{"formula": "V segregant at the Ti-terminated Ru(0001)/TiN(111) coincidence interface", "case": "substituting on the most open Ru site, one solute atom per 1.01 nm², matched at 16:13 surface cells, rotated by 13.9°, TiN strained by 0.3% and 0.3%", "xc": "r2SCAN", "remark": "not checked against measurements; an idealized interface, with no sites tried inside the TiN", "impurity segregation energy with respect to the substitutional position in bulk Ru (negative = attractive) [eV]": 0.29}